According to r²SCAN+rVV10, wz-GaN:Zn,Ti with 16.7% Zn and 16.7% Ti as percentages of all cation sites ((0001) thin film under 0% biaxial strain, one quasirandom Ga32Zn8Ti8N48 supercell) (remark: not checked against measurements) has an ε11^S (static, ⊥ c) of 11.36 and an ε33^S (static) of 13.14. According to r²SCAN on HSE06 geometries, the vacancy-Cl pair (V(O)–Cl(O)) in monoclinic ZrO2 in P21/c, No. 14 (charge -2, spin 1/2, on the O site with 4 Zr at a mean 2.21 Å and the O site with 3 Zr at a mean 2.09 Å, about C1 symmetry, nucleus: Cl with 3 Zr at 2.41 to 2.59 Å and 3 O at 2.67 to 2.73 Å, part of the defect, 4.38 Å from the atom with the most spin) has a quadrupolar coupling constant CQ of chlorine-35 of 7.97 MHz and a local spin population from Voronoi analysis of 0.010 electrons. At the PBEsol level, diffusion of the Cu self-interstitial along the coincidence interface of Al-terminated θ-CuAl2(001) with O-terminated α-quartz SiO2(0001) (commensurate 3:5 interface supercell, rotated 15°, SiO2 strained 3.5%/-0.4%) (remark: the same calculation in r2SCAN missed its lab check; an idealized interface) shows an energy of the defect at the boundary minus that of the same defect in bulk CuAl2 of -0.95 eV. According to transition-state theory on optB88-vdW//r²SCAN+rVV10, the reaction HfCp(NMe2)3 → Hf(C5H5)(NMe2)2* + NMe2* (HfCp(NMe2)3 = (cyclopentadienyl)tris(dimethylamido)hafnium) at a full inhibitor layer of (dimethylamino)trimethylsilane (bound by SiMe3(NMe2) → SiC5H14N* + ½ H2; 2.0 per nm²) on clean W(110) (lateral cell area 1.48 nm², under 10 Pa of gas) (remark: not checked against measurements; from a constrained structure, not a true saddle; the final products' energy is unknown; the inhibitors move aside, over an unknown barrier; with estimated vibrations) has a log10 of net reaction events per site per second at 150 °C, disregarding competing reactions of -30.6, a log10 of net reaction events per site per second at 250 °C, disregarding competing reactions of -26.1 and a log10 of net reaction events per site per second at 350 °C, disregarding competing reactions of -23.0. At the transition-state theory with Eckart tunneling on ωB97M-V//ωB97X-D3(BJ) level, the gas-phase addition MoO2Br2 + CH3OH → MoO(CH3O)(OH)Br2 (remark: not checked against measurements; may be far slower at low pressure) shows a base-10 logarithm of the high-pressure-limit probability of reaction per collision at 100 °C of -14.8, a base-10 logarithm of the high-pressure-limit probability of reaction per collision at 200 °C of -12.9, a base-10 logarithm of the high-pressure-limit probability of reaction per collision at 300 °C of -11.6 and a base-10 logarithm of the high-pressure-limit probability of reaction per collision at 400 °C of -10.7. According to r2SCAN, wurtzite ZnO with Mg on 50% of the cation sites ((0001) film at -1% biaxial strain, one quasi-random Zn24Mg24O48 cell, uniform polarization reversal through the layered hexagonal structure) (remark: not checked against measurements) has a ΔEsw (switching barrier) of 237.9 meV per formula unit and an end-point energy difference of the switching path (final minus initial) at fixed dopant arrangement of 0.0 meV per formula unit. According to r2SCAN, Rh replacing Hf (Rh(Hf)) in ordered Hf0.5Zr0.5O2 in Pc, No. 7 (polar orthorhombic phase, alternating Hf/Zr (001) layers, charge state -1) has an average Bader charge of 3 O atoms 2.0 Å from the defect center of -1.19 e, an average Bader charge of 2 O atoms 2.1 Å from the defect center of -1.23 e, a net atomic charge from Bader analysis for one O atom 2.3 Å from the center of the defect of -1.28 e, a net atomic charge from Bader analysis for one O atom 2.9 Å from the center of the defect of -1.27 e, a net atomic charge from Bader analysis for one Zr atom 3.1 Å from the center of the defect of 2.66 e and a net atomic charge from Bader analysis for one O atom 3.3 Å from the center of the defect of -1.31 e. At the r2SCAN level, bulk SiGe (F-43m) in which 3.12% of the germanium sites are occupied by nitrogen (impurity density 7.3×10²⁰ cm⁻³) (ordered alloy, periodic neutral dopants on 3m-symmetry sites, pristine r2SCAN cell, no SOC) (remark: not checked against measurements) shows an EV(doped) − EV(undoped) with the host cores aligned of -0.059 eV, a VBM spectral weight of 86 %, a projection of the VBM state onto N of 1.7 % and an exchange splitting of the valence band maximum (minority minus majority spin) of -0.015 eV. At the r²SCAN+rVV10 level, the reaction O-SiMe3* + MgCp2 → O-Mg(C5H5)* + Si(C5H5)Me3 (inhibitor's displacement; following O-H* + SiMe3(NMe2) → O-SiMe3* + HNMe2; the grafted Si is bonded to one O of the surface) on SiO2(101) surface (α-cristobalite) bearing 4.9 OH/nm² as single silanols (1.63 nm² simulation cell) shows a zero-point energy correction to the activation energy from the adsorbed state of -0.05 eV, a ZPE(TS) − ZPE(separated reactants) of -0.05 eV, a change in zero-point energy on adsorption, before reaction of -0.01 eV and a ΔZPE of reaction (separated reactants → separated products) of -0.01 eV. According to PBE0-D3(BJ)//ωB97X-D3(BJ), the reaction TaF4(NH2)(g) → TaF3(NH2)(g) + F(g) (remark: not checked against measurements) has a bond cleavage energy at 0 K of 6.10 eV. At the scalar-relativistic r²SCAN level, a free pair of neutral beryllium atoms (lowest-lying state found, measured from the free-atom dissociation limit) (remark: not checked against measurements) shows a pair potential V(r) at r = 2 Å of -0.330 eV and a pair potential V(r) at r = 2.2 Å of -0.527 eV. According to r²SCAN+rVV10//rev-vdW-DF2, the surface reaction CHCHCHCCCO_ads → CHCHCHCC_ads + CO_ads over Ru(10-11) (remark: the same calculation in rev-vdW-DF2 missed its lab check) has an activation energy (Ea) relative to the adsorbed reactant state of 0.39 eV. At the r2SCAN level, an oxygen divacancy (V(O)–V(O)) in β-Ga2O3 (O sites: CN = 3 to Ga, d_avg = 1.91 Å, and CN = 4 to Ga, d_avg = 2.01 Å, M = 1 μB (q = +3), 0 μB (q = +2), metastable at q = +2) (remark: one charge is never the lowest (negative U); the pair isn't bound at some charges; such values missed their lab check) shows a structural relaxation energy of the q = +3 state from the atomic positions of the q = +2 state of 1.16 eV, a SHR in charge state +3, from the geometry of charge state +2 of 39, an energy of the effective phonon mode at charge +3, 1D configuration coordinate for the +3/+2 transition of 24 meV, a structural relaxation energy of the q = +2 state from the atomic positions of the q = +3 state of 1.31 eV, a SHR in charge state +2, from the geometry of charge state +3 of 53 and an energy of the effective phonon mode at charge +2, 1D configuration coordinate for the +3/+2 transition of 21 meV. At the HSE06 level, F replacing C (F(C)) in 4H-SiC (4H polytype, hexagonal (h) C site, neutral, 1 unpaired electron, F relaxed off the site) (remark: from a small supercell, whose images affect the defect strongly; rough, as a distortion around the defect is nearly unstable) shows a F self-force constant along the softest principal axis of 2.3 eV/Å², a middle eigenvalue of the on-site force-constant matrix of F of 6.4 eV/Å² and a maximum principal value of the onsite force-constant tensor Φii of the fluorine atom of 19.7 eV/Å². At the r²SCAN+rVV10 level, the etch step (*Si)3SiF + NH3(g) → (*Si)3Si(NH2) + HF(g) (NH3 replacing F) on (111) surface of silicon with every outermost atom terminated by a single fluorine atom (lateral cell size: 1.15 nm²) (remark: this method missed its lab check on barriers) shows a forward barrier from the adsorbed state of 0.56 eV, a transition-state energy relative to the separated reactants of 0.16 eV, an activation energy Ea of the reverse reaction from an intermediate of 0.44 eV and a maximum energy increase from any state to any later state along the reaction path, counting desorption of 0.93 eV. At the transition-state theory on r²SCAN+rVV10 level, bis(cyclopentadienyl)dihydridomolybdenum adsorbed on a full inhibitor layer of (dimethylamino)trimethylsilane (bound by SiMe3(NMe2) → SiC5H14N* + ½ H2; 2.0 per nm²) on clean Mo(110) (lateral cell area 1.54 nm², under 10 Pa of gas) (remark: not checked against measurements; it binds more strongly between the inhibitors; rates may be too high at low temperature; with estimated vibrations) shows a log10 θ_mol,eq (fractional, non-reactive) at 250 °C of -7.7. At the r²SCAN+rVV10 level, a surface Ru atom (bonded to H, 6 Al and 4 Ru; level with the adsorbate-free surface's top heavy atom; one of 2 alike) beside reacted GeH4 (split into GeH2 (on Ru) and 2 × H (on Ru)) on bare RuAl(110) surface (surface coverage 1.00 nm⁻²) (remark: other products may be lower) shows a bonded Ru–H distance of 1.86 Å, a distance from Ru to its nearest bonded Al neighbour of 2.56 Å, a Ru-Al bond length (max) of 2.61 Å, a minimum bond distance r_min(Ru–Ru) of 2.94 Å and a largest bond length d(Ru–Ru) of 3.01 Å. At the ωB97M(2)//PBE0-D3(BJ) level, the gas-phase reaction As(OH)2 → As(OH) + OH (remark: not checked against measurements) shows an enthalpy of bond dissociation at 298 K of 350.9 kJ/mol. At the HSE06 on r²SCAN+rVV10 geometries level, a bilayer of WSSe (S-W-Se from the bottom) on MoSSe (Se-Mo-S from the bottom) in AbA BaB stacking (atomic planes listed from the bottom, A/B/C for anions, layers strained to share one in-plane unit cell) (remark: not checked against measurements) shows a zone-center VBM energy with the top-side vacuum level set to zero of -5.043 eV, a VBM weight on layer 1 from the bottom of 42 %, a VBM weight on layer 2 from the bottom of 58 %, an E_CBM(K) − E_vac (top side) of -3.643 eV, a proportion of the conduction-band-edge state localised in layer 1 from the bottom of 100 % and a proportion of the conduction-band-edge state localised in layer 2 from the bottom of 0.00 %. According to optB88-vdW//rev-vdW-DF2, the surface dissociation step Hf(NH2)Br* + * → Hf(NH)Br* + H* on Hf/N-terminated HfN(100) (remark: the same calculation in rev-vdW-DF2 missed its lab check; the program warned about an electronic state; the barrier may be too low, as DFT didn't follow the whole path) has an activation energy (Ea) relative to the adsorbed reactant state of 0.82 eV. According to r2SCAN, an O atom (bonded to 2 In and 1 Zn; to 2 In, 1 Ga and 1 Zn without the defect; 2.52 Å from the defect) at an O vacancy (charge +2; the missing O was bonded to 2 In and 2 Zn; nearest metals Zn at 1.9 Å, Zn at 2.3 Å, In at 2.3 Å, In at 3.0 Å and Zn at 3.3 Å) in InGaZnO4 (amorphous, low density, 4.75 g/cm³) (remark: not checked against measurements; a learned potential made the glass; the structure isn't a minimum in HSE06; includes a lasting rearrangement of the glass; without the cell's charged background, about 0.2 eV higher per unit of positive charge; with the core hole its sign may differ) has an initial-state O 1s core-level shift (CLS) from the mean O binding energy in the defect-free film of -0.06 eV and an O 1s BE shift (initial state only, same atom, defective minus pristine) of -0.02 eV. According to r2SCAN, Sc solute atom in the Σ9 (221)/[1-10] symmetric tilt GB of face-centred cubic Cu (one segregated atom for every 0.77 nm² of boundary) (remark: not checked against measurements) has a ΔE_seg,FS from substitutional bulk Cu, solute in as-cleaved position, negative if bound of -0.46 eV. At the LC-ωPBE-D3(BJ)/SMD//B3LYP-D4 with no outer waters and a literature proton hydration energy level, the acid dissociation [Ce(HO2)2(H2O)5]⁺ ⇌ [Ce(HO2)2(OH)(H2O)4] + H⁺ in water (ligand, in any protonation state: peroxide) (remark: the same calculation in ωB97M-V/SMD missed its lab check; the method's mean absolute error on like measurements is 4.1 log units) shows a negative base-10 logarithm of the acid dissociation constant at 25 °C of 16.4. At the ωB97M-V//ωB97X-D3(BJ) level, the gas-phase dissociation EtCOMe → CH3CHC(O)CH3 + H (parent molecule: 2-butanone) (remark: not checked against measurements) shows a bond cleavage energy at 0 K of 3.82 eV. At the ωB97M-V/C-PCM//B3LYP-D4 level, the aqueous cleavage of the Si-Ge bond of Si(GeH3)F2-GeH3 (a cluster model of SiGe) by water (3 further explicit waters, in pure water, associative path) (remark: this method missed its lab check; ωB97M-V's barriers for Ge and SiGe are far above those from measured etch rates) shows a Gibbs free energy barrier at 25 °C (largest rise from the reactants or any preceding minimum) of 78.2 kJ/mol and a per-bond log10 TST rate (rate in s⁻¹) in water alone at T = 25 °C of -0.9. At the r²SCAN ΔSCF on r²SCAN+rVV10 geometries level, a surface Al atom (bonded to 6 Ni and 2 Al, and to O of the adsorbate; 0.2 Å above the adsorbate-free surface's top heavy atom) beside intact adsorbed hexafluoroacetylacetone (enol) on bare NiAl(110) (coverage 1.08 per nm²) (remark: its lab check passed, but had no case like this) shows an Al 2p3/2 binding energy shift relative to the substrate peak of 0.44 eV, an Al 2p3/2 core-level shift excluding final-state screening, relative to the same line of the substrate of 0.45 eV and a final-state contribution to the Al 2p3/2 core-level shift relative to the substrate peak of -0.01 eV. According to r²SCAN-D4/SMD//B3LYP-D4 with no outer waters, the aqueous conversion of [Hf(NO2)(OH)3(H2O)2] (distorted octahedral, singlet, ligand bound by 1 O) to [Hf(NO2)(OH)3(H2O)3] (pentagonal bipyramidal, singlet, ligand bound by 1 N) (balanced by liquid water; ligand, in any protonation state: nitrite) (remark: not checked against measurements) has a standard Gibbs energy change at 25 °C of 29.8 kJ/mol. At the CCSD(T)//PBE0-D3(BJ) level, the gas-phase reaction GaCl2(NHEt) → GaCl2(NH2) + C2H4 (remark: not checked against measurements) shows a reaction enthalpy ΔHr at T = 298 K of 65.0 kJ/mol. According to ωB97M-V//ωB97X-D3(BJ), gaseous GaH (name: gallium monohydride) (remark: not checked against measurements) has an adiabatic ionisation potential (AIP) of 8.45 eV and a vertical electron affinity of 0.03 eV. According to r2SCAN, Zn substituting for Nb at the (112) coherent twin boundary in Nb in Im-3m, No. 229 (after a lateral shift from the ideal structure) has a net atomic charge of Zn from Bader analysis, site nearest the fault plane of -0.70 e, a nearest-neighbour distance of Zn at the site closest to the fault plane of 2.815 Å, a QTAIM charge of Zn at a site remote from the fault of -0.72 e, a distance between Zn and its closest neighboring atom, far from the fault of 2.857 Å and a relaxation volume far from the fault of -3.8 Å^3. According to CCSD(T)//ωB97X-D3(BJ), the homogeneous gas reaction in which ScCl3 and BH3 swap ligands to yield ScHCl2 and BH2Cl (remark: not checked against measurements) has an enthalpy change of the reaction at 298 K of 126.6 kJ/mol. At the PBE0-D3(BJ)/SMD//B3LYP-D4 level, the aqueous cleavage of the Ga-O bond of GaF2(H2O)-OGa(OH)2(H2O) (a cluster model of Ga2O3) by HF2⁻ (3 further explicit waters, etchant at 1 mol/L, a path on which the metal first binds the new group) (remark: this method missed its lab check; includes the metal's uptake of water; the metal may hold too few waters; forms with a further bridge, which can be much lower, were left out) shows a Gibbs energy change ΔG for forming the prereaction complex from the separated reactants at 25 °C of -12.3 kJ/mol, a relative Gibbs energy of TS1 (Ga-F bond forming and H transfer, 25 °C, separated reactants taken as zero) of 0.1 kJ/mol, a Gibbs free energy of the first intermediate (bond intact, new non-water ligand on the metal) relative to the separated reactants at 25 °C of -20.3 kJ/mol, a Gibbs free energy of TS2 (Ga–F bond formation) relative to the separated reactants at 25 °C of -3.4 kJ/mol, a Gibbs free energy of the second intermediate (bond intact, new non-water ligand on the metal) relative to the separated reactants at 25 °C of -34.1 kJ/mol and a G_rel of the 3rd TS (Ga-O bond-breaking step, T = 25 °C, zero at isolated reactants) of -14.2 kJ/mol.